EV93 gives the (101) surface of Y2Au2Bi [P4/mbm] (10.3 Å film) a workfunction of 2.87 eV.